Simulation summary

Compound; Space group; System; Theory; Remark; Result
HfSnS3Se; Cm; -2% (001) biaxial strain; PBE+D3(BJ); -; "strain energy 5.858 meV atom⁻¹; mean in-plane normal stress in the tension-positive convention -2.034 GPa"
W4S3Se5; P3m1; P3m1 order with 10% unlike pairs; PBE+D3(BJ); -; relative energy taking the P3m1 atomic ordering with 30% unlike-species pairs as zero 3.414 meV atom⁻¹
BaSrZrTiO6; F-43m; -; MACE-MPA-0 (machine-learned potential); -; volume per atom 14 A^3/atom
rhombohedral perovskite BiAlO3; -; -3% (0001) biaxial strain; r²SCAN; -; mh* (harmonic average over directions) 1.862 m₀
CaPb2; P63/mmc; -2% biaxial strain in the (0001) plane; DFT-LDA; -; "density of states N(E) averaged over approximately EF ± 0.2 eV 0.501 states/eV per atom; strain energy 9.685 meV atom⁻¹; mean in-plane normal stress in the tension-positive convention -2.452 GPa"
Mo2Ni; P-3m1; lattice parameters set to Ru2Ni values; r²SCAN; -; "density of states N(E) averaged over approximately EF ± 0.2 eV 0.898 states/eV per atom; average Fermi velocity 4.081 10⁵ m/s"
Sr2HfZrO6; P4/mmm; -; r²SCAN; -; volume per atom 14 A^3/atom
Ba2SnTiO6; P4/mmm; Pmmm initial structure; SevenNet-l3i5+D3(BJ) (machine-learned potential); -; structural energy difference relative to the P4/mmm form 0.00 meV atom⁻¹
B2 LiMg; Pm-3m; 3 GPa; r²SCAN; -; "density of states N(E) averaged over approximately EF ± 0.2 eV 0.374 states/eV per atom; average Fermi velocity 9.988 10⁵ m/s"
ordered PdGe0.5Si0.5; P2_1; -; PET-OMat-S (machine-learned potential); -; "GH 22.61 GPa; Young's modulus E in the Hill approximation 63.51 GPa"
Hf2ZrSSe5; P3m1; +1% (0001) biaxial strain; HSE06@PBE; -; theoretical minimum vertical band gap 1.917 eV
Sb2SSeTe; -; 2D sheet; HSE06@PBE; doubtful: the step to a band edge, which was taken from another method's bands, may not hold here; E_vac − E_VBM 5.2 eV
Al3NAs2; I-4m2; -; SevenNet-l3i5 (machine-learned potential); doubtful: it relaxed to a cell whose proportions differ from the given one's by over 8%; "C44 40.63 GPa; isotropic Poisson ratio (VRH) 0.333; Vickers hardness (empirical model) 4.673 GPa; polycrystalline longitudinal elastic wave velocity vl 5.767 km/s; S-wave velocity of the polycrystalline material 2.887 km/s; elastic Debye temperature θD 366.2 K"
ordered W0.75Mo0.25Se2; P-6m2; uniaxial strain ∥ [11-20]: +1%; GFN1-xTB (tight binding); -; volume per atom 19 A^3/atom
Pb3CdSn2Te6; Amm2; -1% (100) biaxial strain; GGA-PBE; -; "a-axis length 6.462 Å; length of lattice vector b 6.392 Å; c 19.07 Å; calculated density 7.323 g/cm^3; ⟨dNN⟩ 3.119 Å; shortest Te–neighbor distance in the first coordination shell 3.018 Å"
WTeO6; R-3; +2% (0001) biaxial strain; GGA-PBE; -; volume per atom 13 A^3/atom